{"compound": "(10-10) Ca2Pd surface", "space_group": "No. 189", "system": "6.8 Å slab", "method": "r²SCAN", "CBM depth below vacuum [eV]": 2.68}
{"compound": "Si6TiV2", "space_group": "No. 21", "method": "GGA-PBEsol", "lowest Γ-point phonon frequency excluding acoustic modes (imaginary reported as negative) [cm-1]": 137.4}
{"compound": "Cs3FH2", "space_group": "No. 71", "method": "r²SCAN", "formation energy from the elements [eV/atom]": -1.12}
{"compound": "MnSc2Si2Ti", "space_group": "No. 115", "system": "copper on the manganese site (Cu_Mn), 1/4 substitution", "method": "SevenNet-l3i5 (machine-learned potential)", "substitution energy [eV]": 0.16}
{"compound": "(001) BaMgS2 surface", "space_group": "No. 59", "system": "9.4 Å slab", "method": "WC", "remark": "doubtful: it includes the strain energy of another functional's geometry", "surface formation energy [J/m2]": 0.41}
{"compound": "(110) Ag2MgZn surface", "space_group": "No. 225", "system": "4.5 Å slab", "method": "vdW-DF3-opt2", "remark": "doubtful: it includes the strain energy of another functional's geometry", "surface formation energy [J/m2]": 0.94}
{"compound": "OTi12Zr6", "space_group": "No. 166", "method": "GGA-PBEsol", "calculated bandgap [eV]": 0.00}
{"compound": "Na2AgCl3", "space_group": "I4/mmm", "system": "(001) surface, 8.3 Å film", "method": "HSE", "ionization potential (IP) [eV]": 5.94}
{"compound": "(11-20) AlN2Ta surface", "space_group": "No. 156", "system": "6.2 Å slab", "method": "HSE", "remark": "doubtful: it includes the strain energy of another functional's geometry", "surface formation energy [J/m2]": 1.14}
{"compound": "Sr2Ni2S5O", "space_group": "Amm2", "method": "PBEsol+DMFT", "maximum dynamically screened moment of a d shell in the paramagnetic state [Bohr magnetons]": 0.150, "largest instantaneous d-electron local moment [Bohr magnetons]": 1.066, "quasiparticle mass enhancement 1/Z": 1.183}
{"compound": "As4In5N", "space_group": "No. 82", "system": "neutral vacancy on the indium sublattice (V_In) (next to 1 N), simulation box of 30 atoms", "method": "rev-vdW-DF2", "calculated highest occupied to lowest unoccupied eigenvalue gap [eV]": 0.000}
{"compound": "NaMgLaWO6", "space_group": "C2/m", "system": "Rb substituting for Na, 1 in 4", "method": "r²SCAN+D3(BJ)", "calculated max. energy gap near EF [eV]": 3.535, "calculated highest occupied to lowest unoccupied eigenvalue gap [eV]": 3.535}
{"compound": "Ba3Ge4", "space_group": "No. 65", "method": "GGA-PBEsol", "calculated highest occupied to lowest unoccupied eigenvalue gap [eV]": 0.000}
{"compound": "Cu3NbSeTe3", "space_group": "No. 160", "method": "r²SCAN", "unit cell dimension a [Å]": 8.279, "lattice parameter c [Å]": 10.34}
{"compound": "(100) Rh2YZn4 surface", "space_group": "No. 136", "system": "3.7 Å slab", "method": "PET-OMat-S (machine-learned potential)", "surface formation energy [J/m2]": 1.23}
{"compound": "(110) Al4GaN5 surface", "space_group": "No. 87", "system": "13.7 Å slab", "method": "GGA-PBEsol", "CBM depth below vacuum [eV]": 2.73}
{"compound": "(001) La5RuTe4 surface", "space_group": "No. 87", "system": "6.4 Å slab", "method": "PET-OMAD-S (machine-learned potential)", "surface formation energy [J/m2]": 0.39}
{"compound": "(100) CsNbTe4Tl2 surface", "space_group": "No. 121", "system": "12.3 Å slab", "method": "r²SCAN", "ionization potential (IP) [eV]": 5.30}
{"compound": "(010) Mn2S4Ti surface", "space_group": "No. 12", "system": "4.9 Å slab", "method": "r²SCAN", "magnetic moment per atom [μB/atom]": 1.43}
{"compound": "(001) MgNa6Sn2 surface", "space_group": "No. 12", "system": "9.2 Å slab", "method": "SOGGA", "work function [eV]": 2.78}
{"compound": "(010) AsLaS surface", "space_group": "No. 62", "system": "7.9 Å slab", "method": "r²SCAN+D3(BJ)-ATM", "CBM depth below vacuum [eV]": 4.26}
{"compound": "CaLi4Sc3", "space_group": "No. 65", "method": "HSE", "speed of sound (shear waves, polycrystal) [km/s]": 2.838, "Debye temperature from elastic constants [K]": 330.1}
{"compound": "(11-20) In3Te surface", "space_group": "No. 166", "system": "8.2 Å slab", "method": "r²SCAN+SOC", "DOS within ~0.2 eV of EF [states/eV per atom]": 0.359}
{"compound": "(100) NpOSe surface", "space_group": "No. 129", "system": "5.7 Å slab", "method": "r²SCAN", "largest single-site spin moment (m_max) [Bohr magnetons]": 3.212}
{"compound": "Au7Cu2", "space_group": "No. 189", "method": "GGA-PBEsol", "calculated bandgap [eV]": 0.00}
{"compound": "B6P5Sb", "space_group": "Cm", "system": "neutral Cu interstitial, 48-atom cell, from the pure elements", "method": "PET-OMAD-S (machine-learned potential)", "formation energy E_f [eV]": 3.25}
{"compound": "Br3Cl3KNa2Y", "space_group": "No. 1", "method": "PET-MAD-S 1.6 (machine-learned potential)", "speed of sound (shear waves, polycrystal) [km/s]": 1.514, "Debye temperature from elastic constants [K]": 161.2}
{"compound": "Si4C3Ge", "space_group": "Pmc21", "method": "PBEsol+D3(BJ)", "remark": "doubtful: it includes the strain energy of another functional's geometry", "formation energy from the elements [eV/atom]": 0.02}
{"compound": "Cl2OPd2", "space_group": "No. 141", "system": "nitrogen on the oxygen site (N_O), 25% N substitution", "method": "r²SCAN+D3(BJ)", "remark": "doubtful: the moment doesn't fit the electron count, so bands are partly filled on this k-mesh", "calculated max. energy gap near EF [eV]": 1.032, "calculated highest occupied to lowest unoccupied eigenvalue gap [eV]": 0.000}
{"compound": "Br4Te", "space_group": "No. 15", "method": "HSE06+D3(BJ)", "calculated max. energy gap near EF [eV]": 2.955, "calculated highest occupied to lowest unoccupied eigenvalue gap [eV]": 2.955}
{"compound": "Rh3ScY2", "space_group": "No. 123", "system": "cadmium on the scandium site (Cd_Sc), 1/4 substitution", "method": "GGA-PBEsol", "DOS within ~0.4 eV of EF [states/eV per atom]": 0.427}
{"compound": "(110) O2Ru surface", "space_group": "No. 12", "system": "9.0 Å slab", "method": "GGA-PBEsol", "surface formation energy [J/m2]": 1.78}